First-principles data

- SrMgPtGe2 [I-4m2, no. 119], (001)-plane biaxial strain: +2.25%, cell clamped out of plane: PBEsol lowest optical phonon frequency at Γ (imaginary shown as negative) 62.85 cm-1
- AuAgCu2 [I4/mmm, no. 139]: PET-MAD-S 1.6 (machine-learned potential) lowest optical phonon frequency at Γ (imaginary shown as negative) 92.41 cm-1